Simulation summary

* silicon carbide (SiC) (space group F4̄3m, #216), Al_Si at the Si core of the 90° Shockley partial dislocation, Burgers vector 1/6⟨112⟩, line along ⟨110⟩, glide plane (111), core structure: glide set, with the double-period reconstruction, one defect per 12.3 Å of line: HSE06 on r2SCAN geometries (remark: the same calculation in r2SCAN missed its lab check in Si) binding energy to the dislocation (positive if they attract, Fermi level at mid-gap, charge +1 at the core and -1 in the bulk) 0.93 eV, binding energy to the dislocation (positive if they attract, charge -1) 0.61 eV
* Si (space group Fd-3m), O on Si's site at the Frank partial of interstitial type, Burgers vector 1/3⟨111⟩, line along ⟨110⟩, fault plane (111), core structure: 5/7 ring, with every atom fourfold, one defect per 15.4 Å of line: HSE06 on r2SCAN geometries (remark: the same calculation in r2SCAN missed its lab check) binding energy to the dislocation (positive if they attract, Fermi level 0.19 eV above the valence band) 2.27 eV, binding energy to the dislocation (positive if they attract, Fermi level 0.8 eV above the valence band) 2.27 eV